First-principles data

We ran PBEsol on wurtzite-structure Al$_{0.67}$Sc$_{0.33}$N with 16.7% of its cation sites occupied by Ga ((0001) film at -1% biaxial strain, one quasi-random Al24Sc16Ga8N48 cell, uniform polarization reversal through the layered hexagonal structure) and found that its ½ΔP on switching, c-axis component is 118.3 μC/cm2.